Q: What does r²SCAN+rVV10 give for PdLaCa (Cmcm)?
A: The magnetic moment is 0.00 μB per atom.

Task: estimate the DFT (r2SCAN) result for Fe3Ca3N5 (P-1).
Answer: magnetic moment 0.00 μB per atom